An O atom (bonded to 2 In and 1 Ga; to 3 In without the defect; 3.65 Å from the defect) at interstitial H (charge -1; as a hydroxyl; nearest metals Zn at 2.5 Å, In at 2.5 Å, In at 2.6 Å, Zn at 2.6 Å and In at 3.6 Å) in underdense amorphous InGaZnO4 of density 5.24 g/cm³ was studied in r2SCAN (remark: such values missed their lab check; a learned potential made the glass; metals trap two of the electrons, and in HSE06 such forms are almost never as stable as charge +1; includes a lasting rearrangement of the glass; the sign means little, as η is near 1), where its ¹⁷O quadrupole coupling constant (C_Q) equals 4.22 MHz and its EFG asymmetry parameter η equals 0.94.